Task: estimate the r2SCAN+rVV10 result for KLiPuSe3 in Cmcm.
Answer: net magnetic moment μ 0.0 μ_B/atom

Q: What does r2SCAN+U give for NaBiNiO4 in Imma?
A: The average volume per atom is 13 Å³/atom.

Q: What does r2SCAN meta-GGA give for Ni2Al in C2/m?
A: The Vzz at the Al nucleus is 0.69 ×10²¹ V/m², the (Vxx − Vyy)/Vzz at the Al site is 0.00, the magnitude of the Al quadrupole coupling constant is 2.43 MHz and the highest ν_NQR(Al) is 0.730 MHz.

Task: estimate the r2SCAN meta-GGA result for La6NiAg in I4/mmm (remark: metallic, and in good metals electrons carry most of the heat).
Answer: bulk/shear modulus ratio 2.25, longitudinal sound velocity 2.94 km s⁻¹, transverse speed of sound 1.55 km s⁻¹, vm 1.74 km s⁻¹, ΘD 163 K and theoretical minimum κL 0.34 W/m·K